monoclinic InSnI3 (C2/m, monoclinic), (001) slab, 11.6 Å thick by HISS+SOC -> electron affinity 3.65 eV
tetragonal ordered Cd0.4Hg0.4Zn0.2Te (I-4m2, tetragonal), (100) slab, 6.8 Å thick by GGA-PBEsol -> electron affinity 3.96 eV
delafossite CuAlO2 (R-3m), (11-20) surface, 10.0 Å film by r²SCAN+D3(BJ) -> electron affinity 2.68 eV
rhombohedral CsLaTe2 (R-3m, rhombohedral), (11-20) slab, 4.7 Å thick by GGA-PBEsol -> electron affinity 2.46 eV